Computed values

[r2SCAN meta-GGA] rhombohedral NiPrO₃: ρ_calc = 7.42 g/cm^3, energy relative to the most stable decomposition products = -107 meV atom⁻¹, DOS(EF) = 0.11 per eV per atom
[r2SCAN+rVV10] ordered W₀.₂₅Mo₀.₇₅Se₂ in P-6m2: ρ_calc = 7.39 g/cm^3, energy relative to the most stable decomposition products = 0 meV atom⁻¹, energy of cohesion = 4.72 eV per atom
[r2SCAN meta-GGA] MnPdAs in P-62m: ρ_calc = 8.10 g/cm^3, energy relative to the most stable decomposition products = 30 meV atom⁻¹, energy of cohesion = 3.83 eV per atom, DOS(EF) = 0.29 per eV per atom
[r2SCAN meta-GGA] BiCu3S4 in Pmn21: ρ_calc = 5.44 g/cm^3, energy relative to the most stable decomposition products = 38 meV atom⁻¹, energy of cohesion = 3.50 eV per atom, DOS(EF) = 0.78 per eV per atom
[r2SCAN+U] Fe9O10 in P-1: ρ_calc = 5.46 g/cm^3, energy relative to the most stable decomposition products = 51 meV atom⁻¹
[r2SCAN+U] Fe₇Ca₂O₁₁ in C2/m: ρ_calc = 5.03 g/cm^3, energy relative to the most stable decomposition products = 13 meV atom⁻¹
[r2SCAN+U+rVV10] Cu₂Zn₃O₁₀As₂ in P-1: ρ_calc = 5.42 g/cm^3
[r2SCAN meta-GGA] Al₂InP₃ in Cc: ρ_calc = 3.29 g/cm^3, energy relative to the most stable decomposition products = 3 meV atom⁻¹, energy of cohesion = 3.92 eV per atom
[r2SCAN meta-GGA] CoV₈ in R-3: ρ_calc = 6.73 g/cm^3, energy relative to the most stable decomposition products = 20 meV atom⁻¹, energy of cohesion = 4.73 eV per atom, DOS(EF) = 1.06 per eV per atom
[r2SCAN meta-GGA] ZrAg₂TeO₆ in R3: ρ_calc = 6.31 g/cm^3, energy relative to the most stable decomposition products = 47 meV atom⁻¹, energy of cohesion = 4.63 eV per atom
[r2SCAN meta-GGA] NbNi in R-3m: ρ_calc = 8.98 g/cm^3, energy relative to the most stable decomposition products = 11 meV atom⁻¹, energy of cohesion = 5.75 eV per atom, DOS(EF) = 0.88 per eV per atom
[r2SCAN+rVV10] rocksalt calcium selenide in Fm-3m: ρ_calc = 3.83 g/cm^3, energy of cohesion = 4.79 eV per atom; vs experimental value: density 3.82 g/cm³, cohesive energy 185 kcal/mol (six-coordinate structure)
[r2SCAN meta-GGA] Sr5Mn5O13 in P4/m: ρ_calc = 5.44 g/cm^3, energy relative to the most stable decomposition products = 8 meV atom⁻¹, energy of cohesion = 5.31 eV per atom
[r2SCAN meta-GGA] Ga3BN4 in Cm: ρ_calc = 5.77 g/cm^3, energy relative to the most stable decomposition products = 271 meV atom⁻¹, energy of cohesion = 4.80 eV per atom
[r2SCAN meta-GGA] Ti3NbC4 in Pm-3m: ρ_calc = 5.66 g/cm^3, energy relative to the most stable decomposition products = 2 meV atom⁻¹, energy of cohesion = 7.29 eV per atom, DOS(EF) = 0.23 per eV per atom
[r2SCAN+rVV10] Tl3S2 in P21/m: ρ_calc = 7.85 g/cm^3, energy relative to the most stable decomposition products = 41 meV atom⁻¹, energy of cohesion = 2.99 eV per atom